Simulation summary

compound & case & method & remark & closest O···Cu contact, O of the molecule to Cu of the surface [Å] & closest H···N contact, H of the molecule to N of the surface [Å] & net QTAIM (Bader) charge of the adsorbed species [e] \\
\hline
pristine Cu(111) & H2O adsorbed on a full inhibitor layer of 1,2,4-triazole (bound by triazole → C2H2N3* + ½ H2; 5.4 per nm²), cell footprint 1.48 nm² & r2SCAN+rVV10 & includes a rearrangement of the surface & 2.07 & 1.86 & 0.03 \\